DFT results

compound, space group, system, functional, remark, result
SrSc2O4, Pnma, "Sc on Sr's site, in the growth that favours it most", r²SCAN with HSE06 band edges, further charges may be stable, formation energy with Fermi level at valence band top (charge +1) -2.96 eV
In7GaP8, F-43m, "Tb at the In position, Wyckoff site 24g, x = 0.0, y = 0.25, z = 0.25, growth conditions minimizing the defect's E_form", r²SCAN+rVV10 with HSE06 band edges, -, formation energy with Fermi level at valence band top (charge 0) 1.81 eV
AgBO₂, Cc, "point defect Vac_{Ag}, chemical potentials set by the host's decomposition products", r²SCAN with HSE06 band edges, further charges may be stable, formation energy with Fermi level at valence band top (charge -1) 1.44 eV
SrAl₂Sb₂O₇, R32, "point defect Si_{Al}, under the most favorable growth conditions for the defect", r²SCAN with HSE06 band edges, -, formation energy with Fermi level at valence band top (charge +1) -1.89 eV; formation energy with Fermi level at valence band top (charge -1) 5.65 eV